Simulation summary

| formula | system | method | remark | result |
|---|---|---|---|---|
| amorphous Ga-Zn oxide (Ga:Zn = 1:1) | O atom (neighbours Ga at 1.84 Å (which has 4 O), Ga at 1.87 Å (4 O), Zn at 1.98 Å (3 O); 3.26 Å from the defect) at an O vacancy (charge +1; the missing O was bonded to 1 Ga and 2 Zn; nearest metals Zn at 1.6 Å, Zn at 2.0 Å, Ga at 2.8 Å, Ga at 3.2 Å and Ga at 3.4 Å) | LAK on r2SCAN geometries | a learned potential made the glass; this form is never the stable one in HSE06 | atomic s spin population ρ_s in the PAW sphere 0.004 electrons; spin-up minus spin-down p occupancy of the atom's PAW sphere 0.038 electrons |
| a-InGaO (In:Ga = 1:2) | In atom (neighbours O at 2.08, 2.09, 2.23, 2.28, 2.30 and 2.38 Å; nearest metal In at 3.03 Å; 4.56 Å from the defect) at an O vacancy (charge +1; the missing O was bonded to 2 In and 1 Ga; nearest metals Ga at 1.9 Å, In at 2.7 Å, Ga at 3.0 Å, Ga at 3.2 Å and In at 3.2 Å) | LAK on r2SCAN geometries | a learned potential made the glass; it may ionize in a larger cell; this form is never the stable one in HSE06 | atomic s spin population ρ_s in the PAW sphere 0.002 electrons; spin-up minus spin-down p occupancy of the atom's PAW sphere 0.000 electrons; d-orbital spin population in the atom's PAW sphere 0.000 electrons |
| amorphous InGaZnO4 quenched at 270 K/ps | In atom (neighbours O at 2.05, 2.14, 2.17, 2.22 and 2.27 Å; nearest metal In at 3.22 Å; 4.26 Å from the defect) at an O vacancy (charge +1; the missing O was bonded to 3 In and 1 Ga; nearest metals In at 1.5 Å, In at 2.1 Å, In at 2.4 Å, Ga at 2.8 Å and In at 3.6 Å) | HSE06 on r2SCAN geometries | a learned potential made the glass; this form is never the stable one in HSE06 | atomic s spin population ρ_s in the PAW sphere 0.006 electrons; spin-up minus spin-down p occupancy of the atom's PAW sphere 0.003 electrons; d-orbital spin population in the atom's PAW sphere 0.001 electrons |
| amorphous In-Ga-Zn-O (In:Ga:Zn = 1:1:2) | In atom (neighbours O at 2.06, 2.14, 2.16, 2.21 and 2.26 Å; nearest metal Zn at 3.03 Å; 2.11 Å from the defect) at an O vacancy (charge +1; the missing O was bonded to 1 In, 1 Ga and 2 Zn; nearest metals Zn at 1.8 Å, Zn at 2.1 Å, In at 2.1 Å, Ga at 2.4 Å and Zn at 3.5 Å) | HSE06 on r2SCAN geometries | a learned potential made the glass; it may ionize in a larger cell; this form is never the stable one in HSE06 | atomic s spin population ρ_s in the PAW sphere 0.009 electrons; spin-up minus spin-down p occupancy of the atom's PAW sphere 0.006 electrons; d-orbital spin population in the atom's PAW sphere 0.002 electrons |